{"compound": "hexagonal Sm3CuSnS7", "space_group": "P63", "method": "r²SCAN", "low-frequency dielectric constant": 15.0}
{"compound": "IO2F", "space_group": "Cc", "method": "r²SCAN", "low-frequency dielectric constant": 8.4}
{"compound": "cubic Rb2NaInF6", "space_group": "Fm-3m", "method": "HSE06", "low-frequency dielectric constant": 8.7}
{"compound": "monoclinic TaO2(ClO2)", "space_group": "Cc", "method": "r2SCAN+rVV10", "low-frequency dielectric constant": 50.0}
{"compound": "rhombohedral K2TaNbO6", "space_group": "R3m", "method": "r²SCAN", "low-frequency dielectric constant": 63.0, "measured": "KTa0.50Nb0.50O3 (alloy): static permittivity = 290 (at 12.5 GHz, 350 nm film on R-plane sapphire, resonant cavity)"}
{"compound": "tetragonal LiAlO2", "space_group": "P4/nmm", "method": "r2SCAN+rVV10", "low-frequency dielectric constant": 6.5}
{"compound": "MgSb2O4", "space_group": "P42/mbc", "method": "r²SCAN", "low-frequency dielectric constant": 9.1}
{"compound": "cubic Li4Al3Ge3O12Cl", "space_group": "P-43n", "method": "r²SCAN", "low-frequency dielectric constant": 5.4}